{"formula": "Bi1 H1 O6 Se2", "sg": "Cc", "case": "n-type carriers", "xc": "r²SCAN with spin–orbit coupling", "S (900 K, doping 1e+18 cm⁻³) [μV/K]": -715, "S (900 K, doping 1e+19 cm⁻³) [μV/K]": -516, "S (900 K, doping 1e+20 cm⁻³) [μV/K]": -318, "S (900 K, doping 1e+21 cm⁻³) [μV/K]": -120}
{"formula": "Hf1 O4 Ti1", "sg": "Cmmm", "case": "n-type carriers", "xc": "r²SCAN with spin–orbit coupling", "S (900 K, doping 1e+18 cm⁻³) [μV/K]": -806, "S (900 K, doping 1e+19 cm⁻³) [μV/K]": -608, "S (900 K, doping 1e+20 cm⁻³) [μV/K]": -411, "S (900 K, doping 1e+21 cm⁻³) [μV/K]": -222}
{"formula": "Be1 Cd1 Ge2 P4", "sg": "I-4", "case": "n-type carriers", "xc": "r²SCAN with spin–orbit coupling", "S (900 K, doping 1e+18 cm⁻³) [μV/K]": -655, "S (900 K, doping 1e+19 cm⁻³) [μV/K]": -461, "S (900 K, doping 1e+20 cm⁻³) [μV/K]": -280, "S (900 K, doping 1e+21 cm⁻³) [μV/K]": -150}
{"formula": "As4 Cd1 Si2 Zn1", "sg": "I-4", "case": "holes", "xc": "HSE06 with spin–orbit coupling", "S (900 K, doping 1e+18 cm⁻³) [μV/K]": 661, "S (900 K, doping 1e+19 cm⁻³) [μV/K]": 464, "S (900 K, doping 1e+20 cm⁻³) [μV/K]": 277, "S (900 K, doping 1e+21 cm⁻³) [μV/K]": 129}
{"formula": "L12 TaIr3", "sg": "Pm-3m", "case": "holes", "xc": "r²SCAN with spin–orbit coupling", "remark": "The undoped crystal's own electrons and holes change the coefficient by 10 μV/K or more up to 10²¹ per cm³ at 300 K, up to 10²¹ at 600 K and up to 10²¹ at 900 K, and the second set's often at heavier doping and lower temperature too. Those values, of which some even have their sign reversed, hang on the overlap, and on giving electrons and holes the same relaxation time", "S (900 K, doping 1e+18 cm⁻³) [μV/K]": -2, "S (900 K, doping 1e+19 cm⁻³) [μV/K]": -2, "S (900 K, doping 1e+20 cm⁻³) [μV/K]": -2, "S (900 K, doping 1e+21 cm⁻³) [μV/K]": -2}
{"formula": "Mg3CrN4", "sg": "Pmn21", "case": "holes", "xc": "r²SCAN with spin–orbit coupling", "S (900 K, doping 1e+18 cm⁻³) [μV/K]": 829, "S (900 K, doping 1e+19 cm⁻³) [μV/K]": 631, "S (900 K, doping 1e+20 cm⁻³) [μV/K]": 433, "S (900 K, doping 1e+21 cm⁻³) [μV/K]": 241}
{"formula": "Cd1 Dy2 Ge2", "sg": "P4/mbm", "case": "holes", "xc": "r²SCAN with spin–orbit coupling", "remark": "The undoped crystal's own electrons and holes change the coefficient by 10 μV/K or more up to 10²¹ per cm³ at 300 K, up to 10²¹ at 600 K and up to 10²¹ at 900 K, and the second set's often at heavier doping and lower temperature too. Those values hang on the overlap, and on giving electrons and holes the same relaxation time. r2SCAN can close a real gap. In the DFT code and without spin-orbit coupling, HSE06 gives these bands no gap", "S (900 K, doping 1e+18 cm⁻³) [μV/K]": 6, "S (900 K, doping 1e+19 cm⁻³) [μV/K]": 6, "S (900 K, doping 1e+20 cm⁻³) [μV/K]": 6, "S (900 K, doping 1e+21 cm⁻³) [μV/K]": 7}
{"formula": "NaAuO2", "sg": "Cmcm", "case": "electrons", "xc": "HSE06 with spin–orbit coupling", "S (900 K, doping 1e+18 cm⁻³) [μV/K]": -707, "S (900 K, doping 1e+19 cm⁻³) [μV/K]": -509, "S (900 K, doping 1e+20 cm⁻³) [μV/K]": -313, "S (900 K, doping 1e+21 cm⁻³) [μV/K]": -140}
{"formula": "MgSc2S4", "sg": "Fd-3m", "case": "electrons", "xc": "HSE06 with spin–orbit coupling", "S (900 K, doping 1e+18 cm⁻³) [μV/K]": -630, "S (900 K, doping 1e+19 cm⁻³) [μV/K]": -434, "S (900 K, doping 1e+20 cm⁻³) [μV/K]": -254, "S (900 K, doping 1e+21 cm⁻³) [μV/K]": -121}
{"formula": "Ba2 Mg1 O6 Se1", "sg": "Fm-3m", "case": "holes", "xc": "HSE06 with spin–orbit coupling", "S (900 K, doping 1e+18 cm⁻³) [μV/K]": 858, "S (900 K, doping 1e+19 cm⁻³) [μV/K]": 659, "S (900 K, doping 1e+20 cm⁻³) [μV/K]": 461, "S (900 K, doping 1e+21 cm⁻³) [μV/K]": 264}
{"formula": "Ca1 Ge1 Hf1 O5", "sg": "C2/c", "case": "n-type carriers", "xc": "HSE06 with spin–orbit coupling", "S (900 K, doping 1e+18 cm⁻³) [μV/K]": -532, "S (900 K, doping 1e+19 cm⁻³) [μV/K]": -336, "S (900 K, doping 1e+20 cm⁻³) [μV/K]": -155}
{"formula": "Ge1 In1 Se1", "sg": "R-3m", "case": "n-type carriers", "xc": "HSE06 with spin–orbit coupling", "S (900 K, doping 1e+18 cm⁻³) [μV/K]": -316, "S (900 K, doping 1e+19 cm⁻³) [μV/K]": -153}
{"formula": "Nd4Cu2O7", "sg": "C2/m", "case": "holes", "xc": "r²SCAN with spin–orbit coupling", "S (900 K, doping 1e+18 cm⁻³) [μV/K]": 781, "S (900 K, doping 1e+19 cm⁻³) [μV/K]": 582, "S (900 K, doping 1e+20 cm⁻³) [μV/K]": 384, "S (900 K, doping 1e+21 cm⁻³) [μV/K]": 188}
{"formula": "K2TiO3", "sg": "Cmcm", "case": "holes", "xc": "HSE06 with spin–orbit coupling", "S (900 K, doping 1e+18 cm⁻³) [μV/K]": 824, "S (900 K, doping 1e+19 cm⁻³) [μV/K]": 626, "S (900 K, doping 1e+20 cm⁻³) [μV/K]": 428, "S (900 K, doping 1e+21 cm⁻³) [μV/K]": 234}
{"formula": "Pt2 Se3 Te1", "sg": "C2/m", "case": "holes", "xc": "r²SCAN with spin–orbit coupling", "remark": "The undoped crystal's own electrons and holes change the coefficient by 10 μV/K or more up to 10²⁰ per cm³ at 300 K, up to 10²⁰ at 600 K and up to 10²¹ at 900 K, and the second set's often at heavier doping and lower temperature too. Those values, of which some even have their sign reversed, hang on the gap, and on giving electrons and holes the same relaxation time. r2SCAN usually makes a gap too narrow. HSE06 gives these bands a gap of 0.30 eV", "S (900 K, doping 1e+18 cm⁻³) [μV/K]": -90, "S (900 K, doping 1e+19 cm⁻³) [μV/K]": -84, "S (900 K, doping 1e+20 cm⁻³) [μV/K]": -26, "S (900 K, doping 1e+21 cm⁻³) [μV/K]": 82}
{"formula": "alpha-MoO3", "sg": "Pnma", "case": "electrons", "xc": "r²SCAN with spin–orbit coupling", "S (900 K, doping 1e+18 cm⁻³) [μV/K]": -738, "S (900 K, doping 1e+19 cm⁻³) [μV/K]": -539, "S (900 K, doping 1e+20 cm⁻³) [μV/K]": -342, "S (900 K, doping 1e+21 cm⁻³) [μV/K]": -155}
{"formula": "O8 Sr2 Zr3", "sg": "C2/m", "case": "n-type carriers", "xc": "r²SCAN with spin–orbit coupling", "S (900 K, doping 1e+18 cm⁻³) [μV/K]": -712, "S (900 K, doping 1e+19 cm⁻³) [μV/K]": -514, "S (900 K, doping 1e+20 cm⁻³) [μV/K]": -319, "S (900 K, doping 1e+21 cm⁻³) [μV/K]": -149}
{"formula": "Ba2 O6 Sr1 W1", "sg": "C2/m", "case": "holes", "xc": "r²SCAN with spin–orbit coupling", "S (900 K, doping 1e+18 cm⁻³) [μV/K]": 850, "S (900 K, doping 1e+19 cm⁻³) [μV/K]": 652, "S (900 K, doping 1e+20 cm⁻³) [μV/K]": 454, "S (900 K, doping 1e+21 cm⁻³) [μV/K]": 260}
{"formula": "Sb1 Sc1 Te3", "sg": "Pnma", "case": "n-type carriers", "xc": "r²SCAN with spin–orbit coupling", "remark": "The undoped crystal's own electrons and holes change the coefficient by 10 μV/K or more up to 10¹⁸ per cm³ at 600 K and up to 10¹⁹ at 900 K, and the second set's often at heavier doping and lower temperature too. Those values hang on the gap, and on giving electrons and holes the same relaxation time. r2SCAN usually makes a gap too narrow. HSE06 gives these bands a gap of 0.95 eV", "S (900 K, doping 1e+18 cm⁻³) [μV/K]": -135, "S (900 K, doping 1e+19 cm⁻³) [μV/K]": -394, "S (900 K, doping 1e+20 cm⁻³) [μV/K]": -249, "S (900 K, doping 1e+21 cm⁻³) [μV/K]": -86}
{"formula": "As1 Cu3 S4", "sg": "I-42m", "case": "n-type carriers", "xc": "r²SCAN with spin–orbit coupling", "remark": "The undoped crystal's own electrons and holes change the coefficient by 10 μV/K or more up to 10¹⁹ per cm³ at 300 K, up to 10²⁰ at 600 K and up to 10²⁰ at 900 K, and the second set's often at heavier doping and lower temperature too. Those values, of which some even have their sign reversed, hang on the overlap, and on giving electrons and holes the same relaxation time. r2SCAN can close a real gap. HSE06 gives these bands a gap of 0.72 eV", "S (900 K, doping 1e+18 cm⁻³) [μV/K]": 47, "S (900 K, doping 1e+19 cm⁻³) [μV/K]": 42, "S (900 K, doping 1e+20 cm⁻³) [μV/K]": 0, "S (900 K, doping 1e+21 cm⁻³) [μV/K]": -88}
{"formula": "defect chalcopyrite ZnGa2Se4", "case": "n-type carriers", "xc": "r²SCAN with spin–orbit coupling", "S (900 K, doping 1e+18 cm⁻³) [μV/K]": -426, "S (900 K, doping 1e+19 cm⁻³) [μV/K]": -238, "S (900 K, doping 1e+20 cm⁻³) [μV/K]": -116}
{"formula": "Cd(BH4)2", "sg": "P42nm", "case": "electrons", "xc": "HSE06 with spin–orbit coupling", "S (900 K, doping 1e+18 cm⁻³) [μV/K]": -550, "S (900 K, doping 1e+19 cm⁻³) [μV/K]": -354, "S (900 K, doping 1e+20 cm⁻³) [μV/K]": -180}
{"formula": "Ge1 Rb2 S3", "sg": "C2/m", "case": "n-type carriers", "xc": "r²SCAN with spin–orbit coupling", "S (900 K, doping 1e+18 cm⁻³) [μV/K]": -670, "S (900 K, doping 1e+19 cm⁻³) [μV/K]": -472, "S (900 K, doping 1e+20 cm⁻³) [μV/K]": -277, "S (900 K, doping 1e+21 cm⁻³) [μV/K]": -93}
{"formula": "Ca3 Ge2 P4", "sg": "P2_1/c", "case": "n-type carriers", "xc": "HSE06 with spin–orbit coupling", "S (900 K, doping 1e+18 cm⁻³) [μV/K]": -663, "S (900 K, doping 1e+19 cm⁻³) [μV/K]": -465, "S (900 K, doping 1e+20 cm⁻³) [μV/K]": -270, "S (900 K, doping 1e+21 cm⁻³) [μV/K]": -90}
{"formula": "Cu1 Ge1 Tm1", "sg": "P6_3/mmc", "case": "holes", "xc": "r²SCAN with spin–orbit coupling", "remark": "The undoped crystal's own electrons and holes change the coefficient by 10 μV/K or more up to 10²¹ per cm³ at 300 K, up to 10²¹ at 600 K and up to 10²¹ at 900 K, and the second set's often at heavier doping and lower temperature too. Those values, of which some even have their sign reversed, hang on the overlap, and on giving electrons and holes the same relaxation time. r2SCAN can close a real gap. In the DFT code and without spin-orbit coupling, HSE06 gives these bands no gap", "S (900 K, doping 1e+18 cm⁻³) [μV/K]": -32, "S (900 K, doping 1e+19 cm⁻³) [μV/K]": -32, "S (900 K, doping 1e+20 cm⁻³) [μV/K]": -31, "S (900 K, doping 1e+21 cm⁻³) [μV/K]": -20}
{"formula": "Al7 N8 Sc1", "sg": "Cm", "case": "n-type carriers", "xc": "HSE06 with spin–orbit coupling", "S (900 K, doping 1e+18 cm⁻³) [μV/K]": -503, "S (900 K, doping 1e+19 cm⁻³) [μV/K]": -309, "S (900 K, doping 1e+20 cm⁻³) [μV/K]": -153, "S (900 K, doping 1e+21 cm⁻³) [μV/K]": -101}
{"formula": "Cd1 S1", "sg": "P6_3mc", "case": "n-type carriers", "xc": "r²SCAN with spin–orbit coupling", "S (900 K, doping 1e+18 cm⁻³) [μV/K]": -409, "S (900 K, doping 1e+19 cm⁻³) [μV/K]": -220, "S (900 K, doping 1e+20 cm⁻³) [μV/K]": -82}
{"formula": "PrSF", "sg": "P4/nmm", "case": "holes", "xc": "r²SCAN with spin–orbit coupling", "S (900 K, doping 1e+18 cm⁻³) [μV/K]": 738, "S (900 K, doping 1e+19 cm⁻³) [μV/K]": 541, "S (900 K, doping 1e+20 cm⁻³) [μV/K]": 347, "S (900 K, doping 1e+21 cm⁻³) [μV/K]": 176}
{"formula": "Bi1 Cu1 O1 Se1", "sg": "P4/nmm", "case": "n-type carriers", "xc": "r²SCAN with spin–orbit coupling", "remark": "The undoped crystal's own electrons and holes change the coefficient by 10 μV/K or more up to 10¹⁸ per cm³ at 300 K, up to 10¹⁹ at 600 K and up to 10²⁰ at 900 K, and the second set's often at heavier doping and lower temperature too. Those values hang on the gap, and on giving electrons and holes the same relaxation time. r2SCAN usually makes a gap too narrow. HSE06 gives these bands a gap of 0.72 eV", "S (900 K, doping 1e+18 cm⁻³) [μV/K]": -117, "S (900 K, doping 1e+19 cm⁻³) [μV/K]": -133, "S (900 K, doping 1e+20 cm⁻³) [μV/K]": -166}
{"formula": "zinc-blende SiC", "case": "n-type carriers", "xc": "r²SCAN with spin–orbit coupling", "S (900 K, doping 1e+18 cm⁻³) [μV/K]": -585, "S (900 K, doping 1e+19 cm⁻³) [μV/K]": -387, "S (900 K, doping 1e+20 cm⁻³) [μV/K]": -198, "S (900 K, doping 1e+21 cm⁻³) [μV/K]": -62}
{"formula": "As2 Ca1 O7 Sr1", "sg": "P-1", "case": "n-type carriers", "xc": "r²SCAN with spin–orbit coupling", "S (900 K, doping 1e+18 cm⁻³) [μV/K]": -547, "S (900 K, doping 1e+19 cm⁻³) [μV/K]": -350, "S (900 K, doping 1e+20 cm⁻³) [μV/K]": -166}
{"formula": "LiTiO(PO4)", "sg": "Pnma", "case": "holes", "xc": "r²SCAN with spin–orbit coupling", "S (900 K, doping 1e+18 cm⁻³) [μV/K]": 798, "S (900 K, doping 1e+19 cm⁻³) [μV/K]": 600, "S (900 K, doping 1e+20 cm⁻³) [μV/K]": 401, "S (900 K, doping 1e+21 cm⁻³) [μV/K]": 204}